formula & case & functional & remark & log10 of the reaction probability per collision from the gas (300 °C, if the layer doesn't block it) \\
\hline
HCOOH(ads) → HCO(ads) + OH(ads) on O-covered Mo(110), initial O coverage 6.2 atoms nm⁻² & surface cell area 1.12 nm² & harmonic transition-state theory on optB88-vdW//rev-vdW-DF2 & the same calculation in rev-vdW-DF2 missed its lab check on clean surfaces' barriers; the layer rearranges into a higher form than its reference, and a lower one may exist; any barrier to entering the layer is left out & 0.0 \\
reaction Al(CH3)3* → Al(CH3)2* + CH3* on Rh(211) precovered with 1.7 hfac per nm² & 1.78 nm² cell, hfac: hexafluoroacetylacetonate & harmonic transition-state theory on rev-vdW-DF2 & this method missed its lab check on clean surfaces' barriers; the layer has a lower arrangement that the search missed; the layer rearranges into a higher form than its reference, and a lower one may exist; the search may have missed a lower arrangement of the layer; may be too fast, as any rise to the separated fragments isn't counted & 0.0 \\
CH3CH2I* → CH2CH2I* + H* on Ru(0001) precovered with 9.8 CO/nm² & surface cell area 1.02 nm² & harmonic transition-state theory on r2SCAN+rVV10//rev-vdW-DF2 & the same calculation in rev-vdW-DF2 missed its lab check on clean surfaces' barriers; any barrier to entering the layer is left out; only an estimate, as no saddle converged; further bonds break past the saddle & -0.4 \\